Simulation summary

Cr2Mn4GeSiC2 (Amm2) was studied in DFT (r2SCAN), where its bulk modulus equals 138 GPa.

Within r²SCAN+U, Fe2GaVO6 (R3) is found to have a bulk modulus of 221 GPa.